r²SCAN+rVV10 run on GaMe3 adsorbed on bare Si(111), with adatoms and rest atoms (2×2), adsorbed without dissociation, 0.65/nm² (remark: at best metastable, as a reacted form is lower in r2SCAN+rVV10) finished: deformation energy of the surface = 0.05 eV, deformation energy of the adsorbate = 0.49 eV, interaction energy of the deformed adsorbate and surface = -1.57 eV, nonlocal dispersion term of the adsorption energy = -0.31 eV
r²SCAN+rVV10 run on adsorbed W(CO)6 on a bare β-Si3N4 (0001) surface, adsorbed without dissociation, 0.67/nm² (remark: the surface is metastable, as it has a lower form) finished: deformation energy of the surface = 3.68 eV, deformation energy of the adsorbate = 10.34 eV, interaction energy of the deformed adsorbate and surface = -19.45 eV, nonlocal dispersion term of the adsorption energy = -0.73 eV